1. Tl2CoF4 [C2/m]: DFT-HSE06 calculated minimum direct energy gap 3.95 eV, calculated energy gap including spin-orbit interaction 3.73 eV
2. Sm3FeO6 [Cmc21]: DFT-HSE06 (remark: 4f levels left out) calculated minimum direct energy gap 4.60 eV
3. LiGaSiF6 [P312]: DFT-HSE06 calculated minimum direct energy gap 6.08 eV, calculated energy gap including spin-orbit interaction 5.86 eV
4. PdSiSe [Pca21]: DFT-HSE06 calculated minimum direct energy gap 0.88 eV, calculated energy gap including spin-orbit interaction 0.37 eV
5. Cs2Sn(NH2)6 [P-3]: DFT-HSE06 calculated minimum direct energy gap 4.25 eV, calculated energy gap including spin-orbit interaction 4.22 eV, calculated SOC-corrected minimum direct gap 4.22 eV
6. K2BaCeO4 [P2/m]: DFT-HSE06 calculated minimum direct energy gap 4.06 eV, calculated energy gap including spin-orbit interaction 3.85 eV
7. Lu2MnO2Se2 [P-4m2]: DFT-HSE06 calculated minimum direct energy gap 3.19 eV
8. KTl(SeH)2 [I4/m]: DFT-HSE06 calculated minimum direct energy gap 2.44 eV, calculated energy gap including spin-orbit interaction 2.20 eV, calculated SOC-corrected minimum direct gap 2.20 eV
9. MnCr3P6Te2O24 [P1]: DFT-HSE06 calculated minimum direct energy gap 1.70 eV, calculated energy gap including spin-orbit interaction 1.57 eV
10. Y2Cr3O12 [P-1]: DFT-HSE06 calculated minimum direct energy gap 3.35 eV, calculated energy gap including spin-orbit interaction 3.30 eV
11. Cs2TlVOF5 [I4mm]: DFT-HSE06 calculated minimum direct energy gap 4.18 eV, calculated energy gap including spin-orbit interaction 4.16 eV
12. Tl4AtCl3 [Cmmm]: DFT-HSE06 calculated minimum direct energy gap 2.40 eV, calculated energy gap including spin-orbit interaction 1.83 eV, calculated SOC-corrected minimum direct gap 1.83 eV